{"compound": "bare NiAl(110) surface", "system": "B atom (bonded to 3 Cl, and to Ni of the surface) of intact adsorbed BCl3, adsorbate coverage of 1.08 per nm²", "method": "r²SCAN ΔSCF on r²SCAN+rVV10 geometries", "remark": "not checked against measurements", "core-level B 1s binding-energy shift (relative to B bonded to 3 Cl in gaseous BCl3, after adding the adsorbate-free surface's work function) [eV]": -3.95, "initial-state part of the B 1s shift (relative to B bonded to 3 Cl in gaseous BCl3, after adding the adsorbate-free surface's work function) [eV]": -0.80, "final-state (screening) part of the B 1s shift (relative to B bonded to 3 Cl in gaseous BCl3, after adding the adsorbate-free surface's work function) [eV]": -3.15}
{"compound": "amorphous SiO2 with 4.1 OH per nm², carrying the product of O-H* + Ru(EtCp)(dmpd) → O-Ru(EtCp)* + Hdmpd", "system": "reaction Ru(EtCp)* + H2 → RuH* + EtCpH, 1.45 nm² cell", "method": "optB88-vdW//r²SCAN+rVV10", "remark": "not checked against measurements; a structure isn't fully relaxed; one patch of a glass that a learned potential made; the precursor's own reaction is doubtful; the reference surface isn't in its lowest form; the reference surface relaxed to a lower form; the slab has a lower form", "reaction energy (from the separated reactants to the separated products) [eV]": 3.93, "desorption energy of the gaseous product [eV]": 3.94}
{"compound": "CH2NH* dissociation into CH2* and NH* on the Al-terminated θ-CuAl2(001) surface", "method": "RPBE//rev-vdW-DF2", "remark": "not checked against measurements", "reaction energy (each species adsorbed separately) [eV]": -0.95}
{"compound": "borophosphosilicate glass with three B and two P to 14 Si (modelled as Si28B6P4O75)", "system": "reaction P-O + HF → P-F + H-O of one molecule with one P-O bond, at one 1.57 Å bond picked as typical, with the attacked P bonded to 4 O, and the leaving O to 1 P and 1 Si at an angle of 134° to the bond, with the molecule beside it, before it reacts", "method": "r²SCAN+rVV10", "remark": "the glass is a bond-switching model", "Bader charge of the attacked P [e]": 3.79, "Bader charge of the leaving O [e]": -1.59, "Bader charge of the molecule's F [e]": -0.80, "Bader charge of the transferred H [e]": 0.75}
{"compound": "amorphous InZnO_x (In/Zn = 1/5)", "system": "11 O atoms (those within 4 Å of the defect) at an O vacancy (charge +2; the missing O was bonded to 4 Zn; nearest metals Zn at 2.0 Å, Zn at 2.4 Å, Zn at 2.4 Å, Zn at 2.5 Å and Zn at 3.2 Å)", "method": "r2SCAN", "remark": "not checked against measurements; a learned potential made the glass; includes a lasting rearrangement of the glass; without the cell's charged background, about 0.2 eV higher per unit of positive charge", "mean initial-state O 1s binding-energy shift (relative to the same atoms without the defect) [eV]": 0.36}
{"compound": "gas-phase reaction Ti(CH2tBu)Cl3 → TiCl3 + CH2tBu", "method": "r²SCAN-D4//PBE0-D3(BJ)", "bond dissociation enthalpy at 298 K [kJ/mol]": 213.8}
{"compound": "gaseous TiCpMe2⁺", "system": "cation of: (cyclopentadienyl)dimethyltitanium", "method": "ωB97M-V//ωB97X-D3(BJ)", "ground-state spin multiplicity": 1}
{"compound": "amorphous 1:3:6 indium-gallium-zinc oxide", "system": "O atom (bonded to 2 Ga and 2 Zn; 3.07 Å from the defect) at interstitial H (charge -1; as H on metal; nearest metals Zn at 1.6 Å, Zn at 1.7 Å, Zn at 2.7 Å, Zn at 3.0 Å and Zn at 3.0 Å)", "method": "r2SCAN", "remark": "such values missed their lab check; a learned potential made the glass; usually not the lowest form at this charge; the sign means little, as η is near 1", "quadrupole coupling C_Q of ¹⁷O [MHz]": 2.24, "field-gradient asymmetry η": 0.90}
{"compound": "amorphous phase of InGaZnO4 (3 K/ps quench)", "system": "Ga atom (bonded to 4 O at 1.79 to 1.89 Å), undefected host, quenched structure no. 5", "method": "r²SCAN with semicore states", "remark": "such values missed their lab check; a learned potential made the glass", "quadrupole coupling C_Q of ⁷¹Ga [MHz]": -21.9}
{"compound": "bare TiN(100)", "system": "reaction RuCp2 → C10H9Ru* + H* (by C-H scission, with the H going to the surface's N; RuCp2 = bis(cyclopentadienyl)ruthenium) at a full inhibitor layer of bis(dimethylamino)dimethylsilane (bound by SiMe2(NMe2)2 → SiC4H12N* + C2H6N*; 1.1 per nm²), less one molecule per cell,, 1.78 nm² cell", "method": "r²SCAN+rVV10", "Bader charge of the reacting Ti atom at the transition state [e]": 1.86, "Bader charge of the reacting N atom at the transition state [e]": -1.74, "Bader charge of the reacting C atom at the transition state [e]": -0.44, "Bader charge of the reacting H atom at the transition state [e]": 0.35}
{"compound": "AlEt3 adsorbed on Ge(100)-(2×1), with one H on each dimer atom", "system": "molecularly adsorbed at 0.78 per nm²", "method": "r²SCAN+rVV10", "deformation energy of the surface [eV]": 0.04, "deformation energy of the adsorbate [eV]": 0.10, "interaction energy of the deformed adsorbate and surface [eV]": -0.86, "nonlocal dispersion term of the adsorption energy [eV]": -0.45}
{"compound": "amorphous Si3N4 with 4.3×10¹⁴ cm⁻² NH2 and 4.3×10¹⁴ cm⁻² NH", "system": "reaction N-H* + Hf(OtBu)4 → N-Hf(OtBu)3* + tBuOH (Hf(OtBu)4 = tetrakis(tert-butoxo)hafnium) at a full inhibitor layer of acetic acid (bound by AcOH + NH2* → C2H3O2* + NH3; 4.3 per nm²), supercell area of 1.16 nm²", "method": "r²SCAN+rVV10", "remark": "not checked against measurements; crowded by its periodic images; from a constrained structure, not a true saddle; its edge-sharing tetrahedra may be unusually reactive; one patch of a glass that a learned potential made; the slab has a lower form", "activation barrier (from the adsorbed state) [eV]": 2.53}
{"compound": "(111) face of silicon whose topmost atoms each carry a single hydrogen atom", "system": "surface Si atom (bonded to H and 3 Si; 0.9 Å below the adsorbate-free surface's top heavy atom) beside reacted NF3 (split into F2N (on Si) and F (on Si)), adsorbate coverage of 0.87 per nm²", "method": "PBEsol ΔSCF on r²SCAN+rVV10 geometries", "remark": "other products may be lower", "core-level Si 2p3/2 binding energy (from the vacuum level of the adsorbate-free surface, calibrated to one measured line) [eV]": 104.23, "core-level Si 2p3/2 binding-energy shift (relative to the substrate's own line) [eV]": 0.10}
{"compound": "H_i near the interfaces of Hf0.5Zr0.5O2 with a SiO2 interlayer on Si(001)", "system": "4.8 Å into the amorphous Hf0.5Zr0.5O2 from interface 2, the first interface of SiO2 with Hf0.5Zr0.5O2, bonded to 1 O at charge +1, bonded to 1 Hf + 2 Zr at charge -1", "method": "HSE06", "remark": "one site in one model; the H stays a proton, with its electrons on the stack's own atoms", "net spin moment (charge state 0) [μB]": 1, "length of the H atom's shortest bond, to O (charge state 0) [Å]": 0.982, "intrinsic atomic orbital (IAO) charge of the H atom (charge state 0) [e]": 0.38, "largest Hirshfeld spin of one atom, on Zr (charge state 0) [μB]": 0.53}
{"compound": "bare Ir(111)", "system": "surface Ir atom (bonded to 9 Ir, and to C of the adsorbate; 0.1 Å above the adsorbate-free surface's top heavy atom; one of 3 alike) beside intact adsorbed CF, coverage 0.98 per nm²", "method": "PBEsol ΔSCF on r²SCAN+rVV10 geometries", "remark": "its lab check passed, but had no case like this", "core-level Ir 4f7/2 binding energy (from the Fermi level, calibrated to one measured line) [eV]": 60.55, "core-level Ir 4f7/2 binding-energy shift (relative to the substrate's own line) [eV]": -0.26}
{"compound": "zinc-blende GaSb", "space_group": "F-43m, #216", "system": "Te(Sb) defect, BTE-RTA, T = 300 K, q = +1, n_def = 1e20 cm⁻³, carrier-phonon scattering not included", "method": "r²SCAN + T-matrix and Boltzmann transport", "remark": "this method missed its lab check on dopants that give free carriers; the defect's scattering is probably a little low", "phonon frequency (below which 50% of the heat is carried) [THz]": 1.2, "phonon mean free path (below which 50% of the heat is carried) [nm]": 570}
{"compound": "amorphous 2:1:1 indium-gallium-zinc oxide", "system": "O atom (bonded to 1 In and 2 Zn; to 2 In and 2 Zn without the defect; 3.18 Å from the defect) at an O vacancy (charge 0; the missing O was bonded to 2 In and 2 Zn; nearest metals In at 1.3 Å, In at 1.8 Å, Zn at 2.3 Å, Zn at 2.7 Å and Ga at 3.5 Å)", "method": "HSE06 on r²SCAN geometries", "remark": "such values missed their lab check; a learned potential made the glass; includes a lasting rearrangement of the glass; the sign means little, as η is near 1", "quadrupole coupling C_Q of ¹⁷O [MHz]": 3.03}
{"compound": "CCCC* on Si-terminated NiSi2(111)", "method": "rev-vdW-DF2", "remark": "this method missed its lab check; the surface itself rearranges", "formation energy (against CH4(g) and H2(g)) [eV]": 8.72}
{"compound": "wurtzite GaN", "system": "H(i)–In(Ga) complex, charge -1, Cs symmetry, local vibrational mode: the 3rd highest of 3", "method": "HSE06 at r²SCAN's lattice", "harmonic wavenumber (72-site cell, one k-point) [cm-1]": 1201}
{"compound": "amorphous SiO2 containing one OH for every six silicon atoms (simulated as Si36O75H6)", "system": "one CO2 molecule, one cell, at the bottleneck, ring composition Si10O10, d(center–nearest atom, pristine glass) = 1.91 Å, contact d_min = 2.18 Å (O···H)", "method": "rev-vdW-DF2 on r²SCAN+rVV10 geometries", "remark": "not checked against measurements; the glass is a bond-switching model", "barrier to permeation (highest point of the easiest path through the glass, relative to the free gas) [eV]": 1.15, "barrier to diffusion (highest point of the easiest path through the glass, relative to the lowest site) [eV]": 1.46}
{"compound": "the first transition state in the aqueous cleavage of the Si-N bond of Si(CH3)2(NH2)-NHSiH3 (a cluster model of SiCN) by OH⁻", "system": "3 further explicit waters, etchant at 1 mol/L, associative path; at this point: Si-O forms", "method": "ωB97M-V/SMD//B3LYP-D4", "Si-N Wiberg bond order (bond to the leaving group)": 0.76, "intrinsic atomic orbital charge on the central Si [e]": 1.56, "intrinsic atomic orbital charge on the leaving N [e]": -1.16, "Si-O Wiberg bond order (forming bond)": 0.24}
{"compound": "the reaction MoO2(CH3)Cl* + H* → MoO2Cl* + CH4* on Mo(110)", "method": "rev-vdW-DF2", "remark": "this method puts whole depositions too far uphill", "reaction energy (each species adsorbed separately) [eV]": 0.41}
{"compound": "amorphous In-Ga-Zn oxide (In:Ga:Zn = 3:1:1)", "system": "O atom (bonded to 3 In and 1 Ga; 2.42 Å from the defect) at an O vacancy (charge +2; the missing O was bonded to 3 In; nearest metals In at 2.1 Å, In at 2.2 Å, In at 2.3 Å, In at 3.2 Å and In at 3.3 Å)", "method": "r2SCAN", "remark": "not checked against measurements; a learned potential made the glass; without the cell's charged background, about 0.2 eV higher per unit of positive charge; with the core hole its sign may differ", "initial-state O 1s binding-energy shift (relative to its element's mean in the defect-free film) [eV]": 0.72, "initial-state O 1s binding-energy shift (relative to the same atom without the defect) [eV]": 0.69}
{"compound": "hexagonal ZnO (P63mc) in which Ge substitutes for 2.08% of the Zn (dopant concentration 8.8×10²⁰ cm⁻³)", "system": "periodic dopants in charge state q = 0, undoped lattice parameters from r2SCAN, w/o SOC", "method": "TASK on r²SCAN geometries", "remark": "the same calculation in HSE06 missed its lab check", "rise of the absorption edge (undoped host with as many electrons in rigid bands) [eV]": 1.584, "optical effective mass (undoped host with as many electrons in rigid bands) [m_e]": 0.506, "unscreened plasma energy (undoped host with as many electrons in rigid bands) [eV]": 2.19}
{"compound": "antipolar orthorhombic (Pbca) HfO2 with Al on 6.25% of the cation sites and compensating vacancies on 1.56% of the O sites", "system": "clamped to the polar phase's (001) plane at +2% biaxial strain, in its own lowest orientation, one quasi-random Hf30Al2O63 cell", "method": "r²SCAN+rVV10", "effective coordination number of Al": 5.0, "mean bond length of Al [Å]": 1.931, "effective coordination number of Hf": 6.7, "mean bond length of Hf [Å]": 2.140, "effective coordination number of O": 3.3, "mean bond length of O [Å]": 2.124}
{"compound": "bare NiSi(010), in the setting Pnma, whose b is the shortest axis", "system": "surface Si atom (bonded to 4 Ni and Si, and to O of the adsorbate; level with the adsorbate-free surface's top heavy atom) beside reacted MoOCl4 (split into Cl3MoO (on Ni and Si) and Cl (on Si)), coverage 0.89 per nm²", "method": "PBEsol ΔSCF on r²SCAN+rVV10 geometries", "remark": "its lab check passed, but had no case like this; the thin slab distorts; the surface is metastable, as it has a lower form; other products may be lower", "core-level Si 2p3/2 binding energy (from the Fermi level, calibrated to one measured line) [eV]": 99.98, "core-level Si 2p3/2 binding-energy shift (relative to the substrate's own line) [eV]": 0.22}
{"compound": "reaction 5 TaF5(g) + 25/4 N2H4(g) → Ta5N6(s) + 13/4 N2(g) + 25 HF(g)", "method": "rev-vdW-DF2", "remark": "this method missed its lab check, putting depositions too far uphill", "electronic reaction energy [eV]": 11.26, "reaction free energy with each gas at 1 bar (200 °C) [eV]": -0.29, "reaction free energy with each gas at 1 bar (300 °C) [eV]": -2.39, "reaction free energy with each gas at 1 bar (400 °C) [eV]": -4.53}
{"compound": "bare W(110)", "system": "reaction [C4H10O3Si]H* + MoCl5 → [C4H10O3Si]MoCl4* + HCl at a full inhibitor layer of butyltrihydroxysilane (bound by Si(nBu)(OH)3 → SiC4H11O3* + ½ H2; 5.4 per nm²), less one molecule per cell,, 1.48 nm² cell, gas at 10 Pa", "method": "transition-state theory on rev-vdW-DF2//r²SCAN+rVV10", "remark": "not checked against measurements; an unconfirmed saddle; each molecule is taken to wait as the bound ion; the reference layer relaxed to a lower form; with estimated vibrations", "log10 of the reaction probability per collision (400 °C)": -0.4}
{"compound": "LuNiAl2", "space_group": "Cmcm, #63", "system": "r2SCAN-relaxed structure, a < c < b", "method": "LAK", "mean Fermi velocity [×10⁵ m/s]": 6.04}
{"compound": "sinoite (Si2N2O)", "system": "Va(O)–C(N) complex, charge +2, spin 1/2, about C1 symmetry, nucleus: Si with 1 O at 1.62 Å, 2 N at 1.71 to 1.75 Å and 1 C at 1.80 Å, 1.8 Å from the atom with the most spin", "method": "r²SCAN on HSE06 geometries", "remark": "the isotropic part lacks core polarization", "isotropic ²⁹Si hyperfine coupling a [MHz]": 39.7, "axial ²⁹Si hyperfine coupling b (A∥ = a + 2b) [MHz]": -1.18}
{"compound": "reaction Ti(CH3CH(CH3)O)4(g) + 9/4 [Al(CH3)2Cl]2(g) → Al3Ti(s) + 3/2 AlCl3(g) + 4 CH3C(CH3)O(g) + 3 CH3CCH(g) + 19/2 H2(g)", "method": "rev-vdW-DF2", "remark": "this method missed its lab check, putting depositions too far uphill", "electronic reaction energy [eV]": 17.85, "reaction free energy with each gas at 1 bar (200 °C) [eV]": 6.44, "reaction free energy with each gas at 1 bar (300 °C) [eV]": 4.51, "reaction free energy with each gas at 1 bar (400 °C) [eV]": 2.58}
{"compound": "M-phase (P21/c) Hf0.5Zr0.5O2 (100) film with 6 layers of metal ions and vacuum on both sides", "system": "alternating Hf/Zr layers, coverage of 3 H2O per 27 Å² surface cell on each side", "method": "r²SCAN on r²SCAN+rVV10 geometries", "remark": "not checked against measurements; some molecules are loosely bound and turn easily; sensitive to the arrangement of H", "magnitude of the difference between its faces' vacuum levels [eV]": 0.02}